RPBE//rev-vdW-DF2 predicts that W(CH3)6 (g) + 3 N2H4 (g) = W (s) + 6 HCN (g) + 12 H2 (g) (remark: this method missed its lab check, putting depositions too far uphill) has a reaction energy (electronic) of 5.36 eV, a ΔrG at 200 °C, pi = 1 bar for every gas of -6.02 eV, a ΔrG at 300 °C, pi = 1 bar for every gas of -7.83 eV and a ΔrG at 400 °C, pi = 1 bar for every gas of -9.67 eV.
rev-vdW-DF2 predicts that the reaction Co(acac)2(g) + 1/2 chd(g) → Co(s) + 9/2 C2H4(g) + 4 CO(g) (acac: acetylacetonate, chd: 1,3-cyclohexadiene) (remark: this method missed its lab check, putting depositions too far uphill) has a reaction energy (electronic) of 6.94 eV, a ΔrG at 200 °C, pi = 1 bar for every gas of 0.92 eV, a ΔrG at 300 °C, pi = 1 bar for every gas of -0.21 eV and a ΔrG at 400 °C, pi = 1 bar for every gas of -1.33 eV.
rev-vdW-DF2 gives the reaction Ru(EtCp)(dmpd)(g) + 13/3 HCHO(g) → Ru(s) + 7 C2H2(g) + 13/3 CO(g) + 22/3 H2(g) (dmpd: 2,4-dimethylpentadienyl) (remark: this method missed its lab check, putting depositions too far uphill) a reaction energy (electronic) of 19.19 eV, a ΔrG at 200 °C, pi = 1 bar for every gas of 7.87 eV, a ΔrG at 300 °C, pi = 1 bar for every gas of 5.93 eV and a ΔrG at 400 °C, pi = 1 bar for every gas of 3.97 eV.
rev-vdW-DF2 predicts that the reaction TiCpCl3(g) + 4 SiH2Cl2(g) → TiSi2(s) + CpH(g) + 2 SiCl2(g) + 7 HCl(g) (remark: this method missed its lab check, putting depositions too far uphill) has a reaction energy (electronic) of 8.74 eV, a ΔrG at 200 °C, pi = 1 bar for every gas of 5.36 eV, a ΔrG at 300 °C, pi = 1 bar for every gas of 4.70 eV and a ΔrG at 400 °C, pi = 1 bar for every gas of 4.04 eV.